VCrBr6, freestanding sheet by HSE06 (remark: doubtful: it includes the strain energy of another functional's geometry) → energy of mixing from CrBr3 and VBr3 as such sheets 67.02 meV/atom